Computed values

tricarbonyl(1,3-cyclohexadiene)ruthenium adsorbed on bare Cu(111), molecular adsorption, coverage 1.14 nm⁻²
functional: r2SCAN+rVV10
remark: at best metastable, as a reacted form is lower in r2SCAN+rVV10
minimum C-Cu distance between adsorbate C and surface Cu: 1.94 Å
largest change in d(Ru–C) from the free to the adsorbed molecule: 0.236 Å
largest C-C bond length change upon adsorption: -0.042 Å
largest change in d(C–O) from the free to the adsorbed molecule: 0.028 Å